## (11-20) ordered Hf<sub>0.5</sub>Ti<sub>1.5</sub>BiP surface (P3m1, trigonal), 5.5 Å film
r2SCAN+D3(BJ)+SOC results
work function: 4.3 eV

## Fe5Ge3 (Im-3m)
DFT-PBEsol results
shear modulus (Hill average): 94.56 GPa
Young's modulus (Hill average): 249.5 GPa
elastic constant C11: 317.0 GPa
elastic constant C12: 186.5 GPa
elastic constant C44: 121.3 GPa
highest zone-centre vibration of the computed cell: 311.3 cm⁻¹

## ordered Hf<sub>0.5</sub>Zr<sub>0.5</sub>Ni<sub>2</sub>Cu<sub>3</sub> (Immm, orthorhombic)
MACE-MPA-0 (machine-learned potential) results
transverse speed of sound in a polycrystal: 2.686 km/s
elastic Debye temperature: 376.8 K

## SnGeSiO6 (P312), (11-20) surface, 7.2 Å film
DFT-r2SCAN results
remark: doubtful: the cells may differ in a second way, such as a distortion that only some of them made, so their differences needn't come from the stated change
electron affinity: 5.6 eV

## Zr<sub>3</sub>Ti<sub>2</sub>Ag (P4/mmm, tetragonal)
MACE-MPA-0 (machine-learned potential) results
remark: without LO-TO splitting
highest zone-center phonon: 196 cm-1

## TiMo3Se2Te6 (P3m1), neutral Se vacancy (next to 3 Ti), 36-atom cell, from the pure elements
r2SCAN+SOC results
remark: doubtful: it includes the strain energy of another functional's geometry
formation energy: 1.1 eV

## AgSbHF<sub>5</sub> (I4mm, tetragonal)
WC results
electron effective mass: 0.40 m_e

## Sn3Ge8Si3 (Cm), In substituting for Ge (site 5 of 8), 1 in 16
BEEF-vdW results
density of states within about 0.4 eV of the Fermi level: 0.147 states/eV per atom

## ordered In<sub>3</sub>Te<sub>0.5</sub>Se<sub>1.5</sub>S<sub>2</sub> (P1, triclinic)
DFT-r2SCAN results
density of states within about 0.4 eV of the Fermi level: 0.197 states/eV per atom
energy of mixing from In3Se2S2 and In3Te2S2 in the C2/m structure: 3.320 meV/atom

## TeS (C2, monoclinic)
HSE06+D3(BJ) results
formation energy: 0.0 eV/atom

## Zr2TiPd2Ni2As4 (P1), neutral Ni interstitial, 33-atom cell, from the pure elements
MACE-MPA-0 (machine-learned potential) results
formation energy: -0.1 eV

## AlB2-type yttrium diboride (P6/mmm, hexagonal), substitutional barium impurity at the yttrium site (BaY), 1 in 8
DFT-r2SCAN results
substitution energy: 4.9 eV